Calculated properties

1. (010) orthorhombic AgMo$_{6}$ surface (space group No. 69), t$_{film}$ = 6.6 Å: EAM (force field) specific surface energy 1.91 J m-2
2. (0001) rhombohedral Pd$_{3}$S$_{2}$ surface (space group No. 155), t$_{film}$ = 10.3 Å: HSE06 hybrid DFT (remark: doubtful: it includes the strain energy of another functional's geometry) specific surface energy 0.60 J m-2
3. (110) orthorhombic AlIn$_{2}$As$_{3}$ surface (space group No. 36), t$_{film}$ = 8.2 Å: r2SCAN+rVV10+SOC (remark: doubtful: it includes the strain energy of another functional's geometry) specific surface energy 0.69 J m-2
4. (11$\bar{2}$0) trigonal AgYSe$_{2}$ surface (space group No. 164), t$_{film}$ = 4.0 Å: mBEEF (remark: doubtful: it includes the strain energy of another functional's geometry) specific surface energy 0.31 J m-2